As dangling bond (backed by one Al, one Ga and one In) with added S near the interface of Al2O3 on As-terminated In0.5Ga0.5As(001), 0.8 Å deep in In0.5Ga0.5As, measured from interface 2, its As-terminated (001) bottom face adjoining Al2O3
functional: HSE06 hybrid DFT
remark: one site in one model; the passivant also bonds to other atoms; this method missed its lab check
one third of the trace of the 75As hyperfine tensor A, atom with the most spin, charge state 0: 101.6 MHz

H interstitial near the interface of fully strained In0.5Ga0.5P on GaAs(001), 4.2 Å deep in GaAs (interface 1), coordination 1 As + 1 Ga in charge state +1, 1 Ga in charge state -1
functional: HSE06 hybrid DFT
remark: one site in one model; this method missed its lab check
one third of the trace of the 75As hyperfine tensor A, atom with the most spin, charge state 0: 328.3 MHz